r2SCAN+rVV10 predicts that the reaction AlH3(NMe3) → AlH2(NMe3)* + H* (AlH3(NMe3) = trihydrido(trimethylamine)aluminium) at a full inhibitor layer of aniline (bound by aniline → C6H6N* + ½ H2; 1.9 per nm²) on bare ruthenium(0001) (cell footprint 1.57 nm²) (remark: not checked against measurements) has a TS energy relative to separated reactants of -3.59 eV, an E<sub>TS</sub> − E<sub>IS</sub>, with the adsorbed state as initial state (IS) of 0.19 eV and a TS energy on the inhibited surface relative to that on the uninhibited surface, each at its best site of 0.99 eV.

r2SCAN+rVV10 gives AbA/BaB/AbA-stacked 3-layer H-MoTe<sub>2</sub> (registry given bottom first, anions in caps) a lattice const. (fixed to the 1L value) of 3.536 angstrom.

DFT (r2SCAN) gives Al-terminated CsCl-type NiAl(111) with a flat, clean surface (primitive surface cell) (remark: not checked against measurements) a fraction of electrons undergoing interband reflection of 0.09.

transition-state theory on optB88-vdW//r2SCAN+rVV10 gives the reaction EtOH → OEt* + H* (by O-H scission; EtOH = ethanol) on Cu2O(100) with 5.6 bridging OH per nm² (a model of copper's native oxide) (1.43 nm² cell, gas at 10 Pa) (remark: r2SCAN+rVV10 missed its lab check on sticking probabilities; with estimated vibrations) a lg(k/s⁻¹) for the reaction starting from the adsorbed state, 250 °C of 5.6.